Simulation summary

At the harmonic transition-state theory on optB88-vdW//rev-vdW-DF2 level, the reaction CH3Cl* → CH3* + Cl* on Cu(111) (remark: the same calculation in rev-vdW-DF2 missed its lab check on barriers) shows a log10(k_f/s⁻¹) at 200 °C of 6.1, a log10(k_f/s⁻¹) at 300 °C of 7.4, a log10(k_f/s⁻¹) at 400 °C of 8.4, a base-10 logarithm of the per-site reverse rate constant in s⁻¹ at 300 °C and unit coverages of 1.6 and a log10 of the reactive uptake coefficient per gas-surface collision at T = 300 °C of -4.2.
At the ωB97M-V//r²SCAN+rVV10 level, the reaction O-H* + SiH2(NEt2)2 → O-SiH2(NEt2)* + HNEt2 (first ligand exchange) on hydroxylated ZrO2(-111) (monoclinic) with 2.3 terminal OH, 2.3 bridging OH and 2.3 H2O per square nanometre (in-plane supercell area 1.33 nm²) (remark: not checked against measurements) shows an adsorption energy before reaction, E(adsorbed) − E(separated) of -1.14 eV, an overall reaction energy, from separated reactants to separated products of -1.01 eV, a reaction energy ΔE, separated reactants → separated products, at the most favorable site found of -1.42 eV, a reaction energy from separated reactants to adsorbed products, before desorption of -1.48 eV and an energy of desorption of the gaseous product of 0.48 eV.
According to r²SCAN+rVV10, the band of the Hf-O stretch of OH bonded to Hf (mixed with the bend of OH bonded to Hf; the lower in wavenumber of 2 such; one mode per cell) at the reacting site before the step O-Hf(C5H5)(OH)2* + H2O → O-Hf(OH)3* + CpH (earlier: HfCp(NMe2)3 binds at O-H and loses NMe2 as HNMe2, then H2O replaces the grafted group's NMe2 with OH, releasing HNMe2 (twice)) on hydroxylated (101) face of α-cristobalite SiO2 with 4.9 OH nm⁻² present as single silanols (1.6 nm² per periodic cell) (remark: not checked against measurements; less sure, as it couples to atoms that were held) has an IR intensity per cell from the dynamic dipole normal to the surface of 0.9 km/mol.
According to binary-encounter-Bethe (BEB) theory on G0W0 levels//ωB97X-D3(BJ), gaseous TaMeCl3 (name: trichloro(methyl)tantalum) (remark: not checked against measurements) has an electron-impact ionisation rate coefficient for Maxwellian electrons at kT = 2 eV of 6e-16 m³/s, an electron-impact ionisation rate coefficient for Maxwellian electrons at kT = 3 eV of 4.3e-15 m³/s, an electron-impact ionisation rate coefficient for Maxwellian electrons at kT = 5 eV of 2.7e-14 m³/s and an electron-impact ionisation rate coefficient for Maxwellian electrons at kT = 10 eV of 1.4e-13 m³/s.